Simulation summary

Fe5Pt4Co (No. 123) by PET-OMat-S (machine-learned potential) → formation energy per atom -0.18 eV/atom
FePtPd3Ni3 (No. 25) by r2SCAN → atomic volume 13.2 A^3/atom